First-principles data

At the r²SCAN+rVV10 level, CsH$_3$ (R3m, #160) shows a magnetic moment per atom of 0.00 μ_B/atom. At the r2SCAN level, Mg4Au (P213) shows a magnetic moment per atom of 0.00 μ_B/atom. According to r2SCAN, BiK$_6$Te$_3$V (P6$_3$mc, #186) (remark: the magnetic order is undecided) has a magnetic moment per atom of 0.18 μ_B/atom. At the PBE level, beta-gallium selenide shows a magnetic moment per atom of 0.00 μ_B/atom. According to r2SCAN, As$_4$EuFe$_4$K (P4/mmm, #123) has a magnetic moment per atom of 0.00 μ_B/atom. According to r²SCAN+U, gillespite-type BaCrO$_{10}$Si$_4$ (remark: the magnetic order is undecided) has a magnetic moment per atom of 0.00 μ_B/atom. According to HSEsol, SnGe2Se6 (Fdd2) has a magnetic moment per atom of 0.00 μ_B/atom. At the r2SCAN level, PRhZr (F$\bar{4}$3m, #216) shows a magnetic moment per atom of 0.00 μ_B/atom. According to PBE, HLuO$_2$ (P6$_3$/mmc, #194) has a magnetic moment per atom of 0.00 μ_B/atom. At the r2SCAN level, KO$_6$P$_2$Rb (C2, #5) shows a magnetic moment per atom of 0.00 μ_B/atom. According to r2SCAN, Mn$_2$Se$_4$Si olivine has a magnetic moment per atom of 0.00 μ_B/atom. At the r2SCAN level, F$_4$NaPd (P2$_1$/c, #14) shows a magnetic moment per atom of 0.00 μ_B/atom. At the r2SCAN level, Co$_4$O$_5$Zn (I$\bar{4}$, #82) shows a magnetic moment per atom of 0.00 μ_B/atom. At the r2SCAN level, Se$_2$Ta$_3$Ti (P4mm, #99) shows a magnetic moment per atom of 0.00 μ_B/atom. According to r²SCAN+U, magnesium manganite (Imma, #74) has a magnetic moment per atom of 0.00 μ_B/atom. In the lab, MgMn2O4 (phase not stated) shows a saturation moment per atom of 0.029 μB (4.2 K, approximate). According to PBE, Nb4NiP (P4/mcc) has a magnetic moment per atom of 0.00 μ_B/atom.